{"compound": "gaseous Sn(NEtMe)2", "system": "name: bis(ethylmethylamido)tin", "method": "binary-encounter-Bethe (BEB) theory on Hartree-Fock orbitals with an ωB97M-V threshold", "remark": "not checked against measurements", "total electron-impact ionization cross section at 8 eV [Å²]": 0.129, "total electron-impact ionization cross section at 10 eV [Å²]": 0.867, "total electron-impact ionization cross section at 12 eV [Å²]": 1.99, "total electron-impact ionization cross section at 15 eV [Å²]": 4.21, "total electron-impact ionization cross section at 20 eV [Å²]": 9.55, "total electron-impact ionization cross section at 30 eV [Å²]": 17.4}